With HISS+SOC, we obtain for the (010) surface of orthorhombic TiTa₂Mo in Immm, no. 71 (thickness t = 4.6 Å) a work function of 4.79 eV.
With hybrid DFT (HSE06), we obtain for Mn3Fe4 in C2/m a net moment of 3.07 μB per atom.
Calculations on a slab cut parallel to the (001) plane of TiMoAl₄ (~12 Å slab cut parallel to {001} of the tetragonal parent structure, with Nb occupying the outermost Ti sites) with DFT (r2SCAN) yield a work function of 4.10 eV.
With r²SCAN+D3(BJ)-ATM, we obtain for Te-site Se (6-fold site) in rhombohedral dibismuth tritelluride in R-3m, no. 166 (1/21 substitution) a substitution energy of -0.27 eV.
With SG4, we obtain for the (110) surface of tetragonal CaMg₂Y₃ in P4/mmm, no. 123 (thickness t = 10.6 Å) a density of states within about 0.2 eV of the Fermi level of 1.475 states/eV per atom.
Calculations on a neutral vacancy on the Ge sublattice (site 8 of 9) in rhombohedral ordered Sn₀.₀₆₂₅Ge₀.₅₆₂₅Si₀.₃₇₅ in R3m, no. 160 (48-atom host supercell, chemical potentials taken from the elemental phases) with SevenNet-0 (machine-learned potential) yield a defect formation energy of 1.11 eV.
Calculations on monoclinic strontium zirconium trioxide in C2/m, no. 12 with optB88-vdW yield a theoretical widest gap near the Fermi level of 3.845 eV and a theoretical gap between filled and empty levels of 3.845 eV.
Calculations on a neutral vacancy on the W sublattice in orthorhombic WPd₂ in Immm, no. 71 (in the palladium-rich limit, using a cell of 27 atoms) with r²SCAN+rVV10 yield a defect formation energy of 1.74 eV.
With DFT (r2SCAN), we obtain for the (001) surface of anticotunnite dimagnesium silicide (thickness t = 8.0 Å) a density of states within about 0.2 eV of the Fermi level of 0.143 states/eV per atom.
Calculations on rhodochrosite (MnCO3) in R-3c with DFT-PBEsol yield a largest spin moment on one atom of 4.124 μB. Experimentally, MnCO3 (R-3c) has an ordered moment of 5 μB (calcite, for Mn).
With BLYP, we obtain for the (010) surface of monoclinic CaP₄ in P2₁/c, no. 14 (thickness t = 7.7 Å) an electron affinity of 3.28 eV.
Calculations on the (001) surface of scheelite-type rubidium perrhenate (thickness t = 6.5 Å) with AM05 yield an electron affinity of 2.95 eV.
Calculations on Zn-site W (4-fold site) in hexagonal Zn₂Mo₃O₈ in P6₃mc, no. 186 (1/4 substitution) with MS0 (remark: doubtful: it includes the strain energy of another functional's geometry) yield a substitution energy of 2.40 eV.
Calculations on the (110) surface of Mn2Ag2AsS6 in C2/m (15.2 Å film) with PBEsol+DMFT (remark: not the ground state) yield a largest lasting moment of a d shell in the paramagnet of 3.814 μB and a largest instantaneous moment of a d shell of 3.947 μB.
Calculations on the (10-10) surface of hexagonal Hf₃RhPd₂Al₃ in P-62m, no. 189 (thickness t = 18.6 Å) with DFT-PBEsol yield a density of states within about 0.2 eV of the Fermi level of 0.677 states/eV per atom.
Calculations on the (010) surface of monoclinic BiIn₃S₆ in P2₁/m, no. 11 (thickness t = 5.8 Å) with HISS+SOC yield an electron affinity of 4.67 eV.